First-principles data

r2SCANh gives Rb4Hf4Ge3O16 (Pba2) a static k value of 8.5.
r2SCANh predicts that K2CdSnTeSeS2 (Cc) has a static k value of 8.6.
Experiment gives SiC (P63mc) a static permittivity of 9.66 (4H, 300 K). r2SCAN predicts that 4H-SiC (P6_3mc) has a static k value of 10.0.
r2SCAN predicts that Mg4BeSi10O25 (Cmme) has a static k value of 4.4.
r2SCAN, with HSE06's ε∞ gives Gd5Sc3O12 (P-1) a static k value of 31.1.
HSEsol predicts that fergusonite YNbO4 (C2/c) has a static k value of 18.7.
r2SCANh gives Sc2WO6 (P2/c) a static k value of 27.4.
r2SCAN predicts that Mg4SnW2O12 (R-3) has a static k value of 19.6.